Calculations on BBaCu2S4 (I-42m, tetragonal) with DFT (r2SCAN) (remark: metallic, and in good metals electrons carry most of the heat) yield a bulk-to-shear modulus ratio of 2.51, a longitudinal speed of sound of 5.04 km s⁻¹, a vt of 2.57 km s⁻¹, a Debye velocity of 2.88 km s⁻¹, a Debye temperature of 323 K and a κph,min of 0.80 W/m-K.
Calculations on Nb3VTe6 (P6322) with r2SCAN+rVV10 (remark: metallic, and in good metals electrons carry most of the heat) yield a bulk-to-shear modulus ratio of 1.35, a longitudinal speed of sound of 4.23 km s⁻¹, a vt of 2.58 km s⁻¹, a Debye velocity of 2.85 km s⁻¹, a Debye temperature of 291 K and a κph,min of 0.62 W/m-K.
Calculations on Ba2CoH6O6 (P2_1/c, monoclinic) with r2SCAN+U yield a bulk-to-shear modulus ratio of 2.12, a longitudinal speed of sound of 4.00 km s⁻¹, a vt of 2.15 km s⁻¹, a Debye velocity of 2.40 km s⁻¹, a Debye temperature of 325 K and a κph,min of 0.96 W/m-K.
With DFT (r2SCAN), we obtain for GaNSr2Zn (P2_1/m, monoclinic) (remark: metallic, and in good metals electrons carry most of the heat) a bulk-to-shear modulus ratio of 2.20, a longitudinal speed of sound of 3.91 km s⁻¹, a vt of 2.08 km s⁻¹, a Debye velocity of 2.32 km s⁻¹, a Debye temperature of 240 K and a κph,min of 0.54 W/m-K.
With DFT (r2SCAN), we obtain for CaGaP (Pnma, orthorhombic) (remark: metallic, and in good metals electrons carry most of the heat) a bulk-to-shear modulus ratio of 1.57, a longitudinal speed of sound of 5.49 km s⁻¹, a vt of 3.22 km s⁻¹, a Debye velocity of 3.57 km s⁻¹, a Debye temperature of 381 K and a κph,min of 0.85 W/m-K.
With r2SCAN+rVV10, we obtain for C10H12S4 (P-1, triclinic) a bulk-to-shear modulus ratio of 1.96, a longitudinal speed of sound of 3.72 km s⁻¹, a vt of 2.05 km s⁻¹, a Debye velocity of 2.28 km s⁻¹, a Debye temperature of 310 K and a κph,min of 0.91 W/m-K.
With DFT (r2SCAN), we obtain for HfMoV (Imma, orthorhombic) (remark: metallic, and in good metals electrons carry most of the heat) a bulk-to-shear modulus ratio of 3.44, a longitudinal speed of sound of 4.90 km s⁻¹, a vt of 2.24 km s⁻¹, a Debye velocity of 2.53 km s⁻¹, a Debye temperature of 293 K and a κph,min of 0.79 W/m-K.
With DFT (r2SCAN), we obtain for Al4GaP5 (Imm2, orthorhombic) a bulk-to-shear modulus ratio of 1.71, a longitudinal speed of sound of 7.71 km s⁻¹, a vt of 4.42 km s⁻¹, a Debye velocity of 4.91 km s⁻¹, a Debye temperature of 535 K and a κph,min of 1.2 W/m-K.